[transition-state theory on r2SCAN on r2SCAN+rVV10 geometries] Ga2O3 glass, one H2 molecule (remark: not checked against measurements; a learned potential made the glass; for the intact gas, which may also react with the glass; uncertain by an order of magnitude or more; a real film may be far more permeable): dilute-gas permeability at 25 °C (log10 of the value in mol/(m s Pa), median of 5 cells) = -47.9, dilute-gas permeability at 200 °C (log10 of the value in mol/(m s Pa), median of 5 cells) = -35.2, dilute-gas permeability at 400 °C (log10 of the value in mol/(m s Pa), median of 5 cells) = -28.8
[ωB97M-V//ωB97X-D3(BJ)] gas-phase EI fragmentation SO2I2 + e⁻ → [SOI2]⁺ (rearrangement ion) + O + 2e⁻ (remark: not checked against measurements): thermochemical threshold at 0 K = 13.31 eV
[harmonic transition-state theory on r2SCAN+rVV10//rev-vdW-DF2] reaction Ta(N(CH3)2)3(NH)* → Ta(N(CH3)2)3* + NH* on N-terminated ε-TaN(10-11) (remark: the same calculation in rev-vdW-DF2 missed its lab check on barriers; the saddle has no imaginary mode on a rigid slab): base-10 logarithm of the forward reaction rate constant in s⁻¹ at 200 °C = 0.7, base-10 logarithm of the forward reaction rate constant in s⁻¹ at 300 °C = 2.8, base-10 logarithm of the forward reaction rate constant in s⁻¹ at 400 °C = 4.2, base-10 logarithm of the per-site reverse rate constant in s⁻¹ at 300 °C and unit coverages = 3.3
[r2SCAN meta-GGA] O-site F dopant in amorphous InGaZnO (In/Ga/Zn = 3/2/1), at an O site originally bonded to In at 2.08 Å, In at 2.13 Å, In at 2.27 Å, Fermi level at the conduction band minimum, against ½F2 and ½O2 (remark: a learned potential made the glass; not checked against measurements; one site in one model; in a larger cell the conduction band may take its electrons): energy of formation for charge state -1 = -0.20 eV
[r2SCAN meta-GGA] non-crystalline In–Ga–Zn oxide with [In]:[Ga]:[Zn] = 4:1:1, O atom (bonded to 4 In; 3.39 Å from the defect) at an O vacancy holding one H (charge +1; as H on metal; the missing O was bonded to 1 In and 2 Ga; nearest metals Ga at 1.8 Å, In at 2.3 Å, Ga at 2.7 Å, In at 3.6 Å and In at 3.6 Å) (remark: not checked against measurements; a learned potential made the glass; without the cell's charged background, about 0.2 eV higher per unit of positive charge; with the core hole its sign may differ): O 1s binding energy shift in the initial-state approximation, relative to the O mean in the pristine film = 0.24 eV, initial-state contribution to the O 1s binding energy shift, referenced to the same atom with no defect present = 0.06 eV
[detailed balance with unit sticking on RPBE//rev-vdW-DF2] MoO2Br2 adsorbed on Si-terminated hexagonal MoSi2(10-11) (remark: the same calculation in rev-vdW-DF2 missed its lab check on binding energies): desorption rate constant at 200 °C, log10(k/s⁻¹) = 2.1, desorption rate constant at 300 °C, log10(k/s⁻¹) = 4.9, desorption rate constant at 400 °C, log10(k/s⁻¹) = 6.8
[r2SCAN+rVV10] hydroxylated monoclinic HfO2(-111), with 2.3 terminal OH and 2.3 bridging OH per nm², band of the torsion of OH bonded to Hf (3 modes per cell), 1.3 nm² cell (remark: such values missed their lab check in r2SCAN+rVV10): lowest harmonic frequency in the band = 527 1/cm, highest harmonic normal-mode frequency within the band = 533 1/cm
[ωB97M-V//ωB97X-D3(BJ)] the gas-phase ion-pair formation e⁻ + CoI2 → CoI⁺ + I⁻ + e⁻ (remark: not checked against measurements): thermochemical threshold at 0 K = 8.21 eV
[harmonic transition-state theory on RPBE//rev-vdW-DF2] elementary step CH2NH2* + * → CH2* + NH2* on Ru(10-11): base-10 logarithm of the forward reaction rate constant in s⁻¹ at 200 °C = 2.5, base-10 logarithm of the forward reaction rate constant in s⁻¹ at 300 °C = 4.4, base-10 logarithm of the forward reaction rate constant in s⁻¹ at 400 °C = 5.8, base-10 logarithm of the per-site reverse rate constant in s⁻¹ at 300 °C and unit coverages = -2.7
[ωB97M-V//r2SCAN+rVV10] H2S adsorbed on AlN(0001) with 3/4 ML F (three F per four top Al atoms), coverage 1.00 per nm², intact (remark: not checked against measurements; the slab has an unscreened polarization field; a bond of the surface opens): E_ads (negative for stable adsorption) = -1.63 eV
[HISS] α-Al2O3 in R-3c, interstitial Au, net spin 0 μB at charge +5 and 1 μB at charge +4 (remark: the same atoms are lower as another defect; one charge is never the lowest (negative U); an unsure charge correction; such barriers missed their lab check, and real ones can be far lower): classical thermal barrier for hole capture from the 1D configuration-coordinate model, starting charge state +4 = 0.14 eV, hole capture barrier from Marcus theory (initial charge state +4) = 0.14 eV
[HSE06 on r2SCAN geometries] extra bismuth atom in CH2-bridged organosilicate glass (SiCOH) with a CH2 bridge fraction of 0.25, charge -1, Fermi level at mid-gap, mean over cells' lowest sites (remark: not checked against measurements; the glass is a bond-switching model): solution energy with a gas-phase Bi atom as reference = 1.82 eV
[r2SCAN meta-GGA] Cu_i in amorphous W36Si14N50, relaxed from the largest voids, mean over sites (remark: a learned potential made the glass): atoms-in-molecules (AIM) charge on Cu in its relaxed site = 0.52 e, QTAIM atomic volume of Cu at the equilibrium position = 13.1 Å^3, magnetic moment of Cu at rest (not at a saddle point) = 0.0 μ_B, shortest interatomic distance from Cu after relaxation = 1.97 Å
[rev-vdW-DF2//r2SCAN+rVV10] Si(OEt)4 adsorbed on Ge(100)-(2×1), with one H on each dimer atom, coverage 0.78 per nm², intact (remark: not checked against measurements): E_ads (negative for stable adsorption) = -0.51 eV
[HSE06-D3(BJ)//r2SCAN+rVV10] otherwise bare Si(001)-2×1 surface with a full top layer of Ge atoms, neutral As atom on Si's site, 2.36 nm² cell (remark: r2SCAN+rVV10 missed its lab check; its electronic state is in doubt; may include the trapping of the dopant's carrier): E_seg, 9th → 2nd layer (negative if favorable) = -0.52 eV, segregation energy to the 3rd atomic layer from the 9th, between the dimer rows (negative = energetically favored) = -0.14 eV, E(layer 3, under a dimer row) − E(layer 9) = -0.31 eV, layer-9-to-layer-4 segregation energy, inter-row position, negative values favour segregation = -0.17 eV, segregation energy from the ninth to the fourth atomic layer (under a dimer row), negative if favourable = -0.37 eV, segregation energy to the 6th atomic layer from the 9th (negative = energetically favored) = -0.13 eV
[DFT (PBEsol)] LiLaBi2 in P4/nmm, r2SCAN structure (remark: without dispersion, so weakly bound layers or chains may lie too far apart): resistivity–mean free path product for transport along a, constant-λ approximation = 18.3 ×10⁻¹⁶ Ω m², ρ₀λ product along c (constant mean free path approximation) = 119 ×10⁻¹⁶ Ω m², ρλ product (constant mean free path, from the direction-averaged conductivity) = 25.4 ×10⁻¹⁶ Ω m²
[rev-vdW-DF2] dissociation of adsorbed SiClOH into SiOH* and Cl* on Si-terminated Mo5Si3(110) (remark: this method missed its lab check): activation barrier relative to the adsorbed reactant = 0.73 eV
[PBE0-D3(BJ)//ωB97X-D3(BJ)] gas-phase dissociative ionization e⁻ + SiMeI → SiMe⁺ + I + 2 e⁻ (remark: not checked against measurements): thermochemical threshold at 0 K = 10.20 eV
[rev-vdW-DF2] Al(CH3CH(CH2)CH3)3 surface species on the Al-terminated (110) facet of Al3Ta (remark: some starts fell apart, so it may be short-lived): nearest-neighbor distance from adsorbate Al to surface Al = 2.69 Å, minimum bond length from adsorbed-species aluminum to surface tantalum = 3.11 Å, minimum bond length from adsorbed-species carbon to surface aluminum = 2.23 Å, d_max(Al-C) within the adsorbate = 2.25 Å, max. C-C bond length (adsorbate) = 1.54 Å
[r2SCAN+rVV10] pristine TiN(100), reaction MoOCl4 → MoOCl3* + Cl* at a full inhibitor layer of aniline (bound by aniline → C6H6N* + ½ H2; 4.5 per nm²), less one molecule per cell,, 1.78 nm² cell: d(Mo–Cl) of the reacting pair at the TS = 3.61 Å, d(Mo–Ti) of the reacting pair at the TS = 2.83 Å, d(Cl–Ti) of the reacting pair at the TS = 2.35 Å
[harmonic transition-state theory on optB88-vdW//rev-vdW-DF2] reaction SiClF3* → SiClF2* + F* on Ru/Si-terminated CsCl-type RuSi(110) (remark: the same calculation in rev-vdW-DF2 missed its lab check on barriers; the saddle is mainly another motion than the bond's breaking): base-10 logarithm of the forward reaction rate constant in s⁻¹ at 200 °C = 2.5, base-10 logarithm of the forward reaction rate constant in s⁻¹ at 300 °C = 4.1, base-10 logarithm of the forward reaction rate constant in s⁻¹ at 400 °C = 5.2, base-10 logarithm of the per-site reverse rate constant in s⁻¹ at 300 °C and unit coverages = -0.8, reactive sticking coefficient at 300 °C (log10) = -8.8
[DD-RSH-CAM] PZT 50/50 in R3m, rhombohedral, H interstitial (H_i) (remark: a lower state may be missing; this method missed its lab check): (0/+) CTL above the VBM = 3.26 eV, (0/+) CTL below the CBM = 1.13 eV, (-/0) CTL above the VBM = 4.01 eV, (-/0) CTL below the CBM = 0.37 eV
[optB88-vdW//rev-vdW-DF2] pentatitanium trisilicide in P6_3/mcm, hexagonal, (10-11) slab, outer planes as cut: TiSi/Ti/Si/Ti2 at depths of 0.0/0.3/0.4/1.0 Å (remark: not checked against measurements): work function φ = 4.18 eV; vs experimental value: Ti5Si3 (P63/mcm): work function = 3.71 eV
[r2SCAN+rVV10] methylated a-SiO2 (SiOCH model) with 2.8 Si-CH3 and 1.4 OH per nm², reaction O-H* + Ta(NtBu)(NMe2)3 → O-Ta(NHtBu)(NMe2)3* (Ta(NtBu)(NMe2)3 = (tert-butylimido)tris(dimethylamido)tantalum), 1.45 nm² cell (remark: not checked against measurements; one patch of a glass that a learned potential made; the slab may have a lower form): ΔEr for forming the adsorbed products from the non-interacting reactants = -2.04 eV